Compound, Space group, System, measured, Method, Remark, Result
CsCl-type IrAl, -, "Sc replacing Ir, site fraction 1/16", -, r²SCAN-L, doubtful: it includes the strain energy of another functional's geometry, ΔE_sub 1.8 eV
Ti-Pt-Zn compound Ti2Pt3Zn, #12, -, -, MACE-MPA-0 (machine-learned potential), -, Voigt–Reuss–Hill shear modulus 67.16 GPa; Young's modulus (Voigt–Reuss–Hill average) 180.7 GPa; polycrystalline Poisson's ratio ν (Hill average) 0.345; isotropic aggregate V_P 4.581 km/s; polycrystalline transverse sound velocity 2.227 km/s; Θ_D (elastic) 300.4 K
tetragonal Fe2B(101) surface, #140, slab thickness = 4.8 Å, -, DFT-PBEsol, -, average nearest-neighbor distance 2.049 Å; vertical distance between the film's topmost and bottommost nuclei 3.590 Å; shortest interatomic contact 1.987 Å
sodium uranium oxide Na4UO5, #87, "(001)-oriented surface, slab thickness = 6.9 Å", -, HISS+SOC, -, calculated lowest direct band-gap energy E_dir 4.067 eV
Mg-Rh-Pt compound Mg3RhPt2, #164, "neutral vacancy on the Pt sublattice (site 2 of 3), 48-atom supercell, referenced to the pure elements", -, DFT-PBEsol, -, formation enthalpy 1.7 eV
HfTeH2(11-20) surface, #160, slab thickness = 7.1 Å, -, DFT-PBEsol, -, calculated E_gap 0.9 eV
rhombohedral La2CoMnO6(11-20) surface, -, slab thickness = 5.5 Å, -, DFT-r2SCAN, doubtful: the gap is so narrow that the bands may be crossed or inverted, calculated E_gap 0.1 eV
Ca-Rh-Al compound CaRhAl11, #2, "neutral vacancy on the Al sublattice (next to 12 Al, 1 Ca and 1 Rh), supercell of 26 atoms", -, DFT-r2SCAN, -, density of states N(E) averaged over approximately E_F ± 0.4 eV 0.352 states/eV per atom
aluminum cobalt silicide AlCo7Si8, #1, dopant pair: middle, -, DFT-r2SCAN, -, minimum distance between the two aluminum atoms 3.870 Å
W-Rh compound WRh, #123, "(110)-oriented surface, slab thickness = 9.7 Å", -, DFT-PBEsol, -, density of states N(E) averaged over approximately E_F ± 0.2 eV 0.853 states/eV per atom
AuCu5Sn3Bi3, P3m1, "neutral Sn vacancy (site 2 of 3), 36-atom cell", -, DFT-PBEsol, -, density of states N(E) averaged over approximately E_F ± 0.4 eV 0.383 states/eV per atom
nickel zinc oxide Ni4ZnO8, #166, "neutral interstitial Li, supercell of 26 atoms", -, DFT-r2SCAN, not the ground state, density of states N(E) averaged over approximately E_F ± 0.4 eV 0.194 states/eV per atom; spin polarisation of the electronic states near the Fermi level 86.59 %; total spin magnetic moment of the cell 5 μB; maximum atom-resolved spin moment 1.556 μB
ScZr8, I4/mmm, -, -, DFT-PBEsol, -, average volume per atom 22 A^3/atom
Cs2WO2F4, C2/m, "(010) surface, 9.2 Å film", -, DFT-HSE06, -, average nearest-neighbor distance 2.119 Å; vertical distance between the film's topmost and bottommost nuclei 9.114 Å; shortest interatomic contact 1.797 Å
La6Sb2AsTe3, #2, "neutral As-on-Sb antisite, 36-atom supercell, referenced to the pure elements", -, DFT (LDA), doubtful: it includes the strain energy of another functional's geometry, formation enthalpy -0.4 eV
ZrI2, -, "neutral I vacancy (site 1 of 2) in a sheet, 36-atom cell, I-rich", -, DFT (LDA), doubtful: it includes the strain energy of another functional's geometry, formation enthalpy 4.1 eV
zinc-blende CdSe, #216, -, "band gap 1.7 eV (zincblende, 300 K)", DD-r²SCANH, -, calculated E_gap 1.8 eV
Na3BrI2, #71, -, -, DFT-PBEsol, -, average volume per atom 31 A^3/atom
Sc3Ir2Cu, Cmmm, -, -, DFT (LDA), -, calculated E_gap 0.0 eV
niobium tungsten silicide Nb2WSi6, #21, -, -, DFT-HSE06, -, average volume per atom 14 A^3/atom
Nb-Pd compound NbPd7, #139, -, -, DFT-HSE06, doubtful: it includes the strain energy of another functional's geometry, E_form -0.4 eV/atom
double perovskite Ca2ScSbO6(010) surface, -, slab thickness = 5.6 Å, -, DFT-HSE06, -, surface energy per unit area 1.3 J m⁻²
Ta3NbC2N2, #187, -, -, DFT-r2SCAN, -, cell length a 2.993 Å; c-axis length 11.48 Å
Al5As4Sb, #44, -, -, DFT-r2SCAN, -, average volume per atom 24 A^3/atom